- SiC (F-43m, cubic), compressive loading in the [100] direction, uniaxial stress state: r2SCAN shortest Si–C bond length at peak stress among bonds present in the unstrained crystal 1.87 Å, length of the longest original Si–C bond at the stress maximum 1.87 Å